First-principles data

When CoFe2Si [Fm-3m] is calculated with DFT-LDA (remark: doubtful: it includes the strain energy of another functional's geometry), the formation energy is -0.3 eV atom⁻¹.
When Ba2GeO4 [Ama2] is calculated with SCAN (remark: doubtful: it includes the strain energy of another functional's geometry), the formation energy is -2.7 eV atom⁻¹.